Simulation summary

Crystal & Space group & System & Theory & γ$_{surf}$ [J m⁻²] \\
\hline
TiSn$_6$O$_8$ & F$\bar{4}$3m & (110) surface & r2SCAN+rVV10 & 0.5 \\
Ta$_2$FeIrGeSb & Pmn2$_1$ & (100) surface, nonmagnetic calculation & r2SCAN+rVV10 & 2.6 \\
Pt3Sn & P-6m2 & (10-11) surface & PBEsol & 1.5 \\
Mg$_2$CdZn$_2$Se$_5$ & Imm2 & (100) surface & r2SCAN & 0.5 \\